DFT results

Q: What does r2SCAN give for Zn2SnO4 (P4122) doped with 1.5×10^21 cm^-3 In on Zn sites (6.25% substitution) (neutral dopant in a periodic supercell, site coordinated by 6 O, undoped r2SCAN lattice parameters, site symmetry 2, without SOC) (remark: not checked against measurements; another form is close in energy, and other methods may prefer it)?
A: The Fermi energy measured from the bottom of the conduction band in the dopant-free host with as many added electrons and a uniform neutralizing background is 1.388 eV.

Q: What does r2SCAN give for ZnSe (F-43m) with a substitutional chlorine concentration of 1.4×10²¹ cm⁻³ (6.25% of the selenium sublattice) (non-SOC calculation, ordered array of neutral impurities, host at its undoped r2SCAN lattice constants) (remark: not checked against measurements; the sampled k-points may miss some valleys)?
A: The Fermi energy measured from the bottom of the conduction band in the dopant-free host with as many added electrons and a uniform neutralizing background is 1.354 eV.

Q: What does HSE06 on r2SCAN geometries give for wurtzite CdSe (P63mc) with Ga on 6.25% of the Cd sites (1.1×10²¹ cm⁻³) (periodic array of neutral dopants, at the undoped r2SCAN+rVV10 lattice, no spin-orbit coupling) (remark: not checked against measurements)?
A: The Fermi energy measured from the bottom of the conduction band in the dopant-free host with as many added electrons and a uniform neutralizing background is 1.591 eV.

Task: estimate the HSE06 on r2SCAN geometries result for GaSb (F-43m) with Te on 6.25% of the Sb sites (1.1×10²¹ cm⁻³) (periodic array of neutral dopants, at the undoped r2SCAN+rVV10 lattice, no spin-orbit coupling) (remark: not checked against measurements).
Answer: rigid-band Fermi level above the CBM of the pristine host at the same electron density 0.633 eV and Fermi-level density of states N(E_F) for the same number of electrons in rigid host bands 6.3e+21 per eV per cm³

Task: estimate the r2SCAN result for Hf_Ga-substituted α-Ga2O3 (R-3c) at an Hf fraction of 1.56% on the Ga site, 6.5×10²⁰ cm⁻³ (non-SOC calculation, ordered array of neutral impurities, host at its undoped r2SCAN lattice constants) (remark: not checked against measurements).
Answer: E_F − E_CBM 0.871 eV

Task: estimate the LAK on r2SCAN geometries result for InSb (F-43m) with Te on 6.25% of the Sb sites (9.0×10²⁰ cm⁻³) (periodic array of neutral dopants, at the undoped r2SCAN+rVV10 lattice, no spin-orbit coupling) (remark: not checked against measurements).
Answer: rigid-band Fermi level above the CBM of the pristine host at the same electron density 0.999 eV and Fermi-level density of states N(E_F) for the same number of electrons in rigid host bands 4.1e+21 per eV per cm³

Task: estimate the r2SCAN result for BAs (F-43m) with a substitutional germanium concentration of 1.1×10²¹ cm⁻³ (3.12% of the boron sublattice) (non-SOC calculation, ordered array of neutral impurities, host at its undoped r2SCAN lattice constants) (remark: not checked against measurements).
Answer: rigid-band Fermi level above the CBM of the pristine host at the same electron density 0.301 eV and Fermi-level density of states N(E_F) for the same number of electrons in rigid host bands 6.7e+21 per eV per cm³

Q: What does LAK on r2SCAN geometries give for α-Ga2O3 (R-3c) with Cl on 1.04% of the O sites (6.5×10²⁰ cm⁻³) (periodic array of neutral dopants, at the undoped r2SCAN lattice, no spin-orbit coupling) (remark: not checked against measurements)?
A: The Fermi energy measured from the bottom of the conduction band in the dopant-free host with as many added electrons and a uniform neutralizing background is 0.865 eV.

Q: What does HSE06 on r2SCAN geometries give for the F-43m BAs host with germanium incorporated at 1.56% of the boron lattice positions (5.7×10²⁰ cm⁻³) (non-SOC calculation, ordered array of neutral impurities, host at its undoped r2SCAN lattice constants) (remark: not checked against measurements)?
A: The E_F − E_CBM is 0.172 eV.

Task: estimate the r2SCAN result for 2H-CdSe (P6₃mc) doped with Al at 6.25% of the Cd sites (1.1×10²¹ Al per cm³) (periodic dopant array, charge state q = 0, cell fixed to the undoped r2SCAN+rVV10 lattice, no SOC) (remark: not checked against measurements; the Fermi level is uncertain).
Answer: E_F − E_CBM 1.476 eV

Q: What does r2SCAN give for Zn2SnO4 (P4122) with Mo on 6.25% of the Zn sites (1.5×10²¹ cm⁻³) (periodic array of neutral dopants, site beside 6 O, at the undoped r2SCAN lattice, no spin-orbit coupling) (remark: not checked against measurements)?
A: The Fermi energy measured from the bottom of the conduction band in the dopant-free host with as many added electrons and a uniform neutralizing background is 1.388 eV.

Q: What does TASK on r2SCAN geometries give for tin-doped cubic BN (space group F-43m), 3.12% B-site substitution, 2.7×10²¹ cm⁻³ (non-SOC calculation, ordered array of neutral impurities, host at its undoped r2SCAN lattice constants) (remark: not checked against measurements)?
A: The E_F − E_CBM is 0.718 eV.